Computed values

Compound, Symmetry, Case, Functional, Remark, Formation energy [eV per atom], experiment
MgHgSi2S5O, P1, -, PBEsol, -, -0.82, -
Al3InS6, R3, -, MACE-MPA-0 (machine-learned potential), -, -0.87, -
TiO2, P3221, -, LDA, doubtful: it includes the strain energy of another functional's geometry, -3.18, TiO2 (phase not stated): formation enthalpy -3.246 eV/atom (298.15 K)
ordered HfGe0.5Si1.5N4, Pm, -, PET-MAD-S 1.6+D3(BJ) (machine-learned potential), -, -1.15, -
CuInTe2, P-4m2, "two-dimensional structure, 1 monolayer", PET-OMat-S+D3(BJ) (machine-learned potential), -, 0.05, -
luzonite AlGa3As4, P-43m, -, PBEsol, doubtful: it includes the strain energy of another functional's geometry, -0.34, -
ordered IrNiGe0.75Si1.25, Pm, -, PBE, doubtful: it includes the strain energy of another functional's geometry, -0.48, -
ordered Hf0.5Zr0.5, R-3m, -, PBE, -, 0.07, -
ZrTa2Ga9, C2/m, -, SevenNet-0 (machine-learned potential), -, -0.28, -
BaSrHfSnO6, I-4, -, LDA, doubtful: it includes the strain energy of another functional's geometry, -3.16, -
La2YNbO7, Ama2, -, PBE, doubtful: it includes the strain energy of another functional's geometry, -3.36, -
GeHfSiO6, P2, -, SevenNet-l3i5 (machine-learned potential), -, -2.56, -
bulk Janus 3R-MoSSe, -, -, LDA, doubtful: it includes the strain energy of another functional's geometry, -0.94, -
ordered PbGeSeS0.5Te1.5, Cm, -, PET-MAD-S 1.6 (machine-learned potential), doubtful: it relaxed to a cell whose proportions differ from the given one's by over 8%, -0.20, -
TiSe, P63/mmc, -, r2SCAN, doubtful: it includes the strain energy of another functional's geometry, -1.22, "TiSe (phase not stated): formation enthalpy -222 kJ/mol (298.15 K, provisional value, uncertainty 42 kJ/mol, phase homogeneity range uncertain, calorimetry)"
TiMo3S6Se2, Cm, "two-dimensional structure, 1 monolayer", PET-MAD-S 1.6+D3(BJ) (machine-learned potential), -, -0.99, -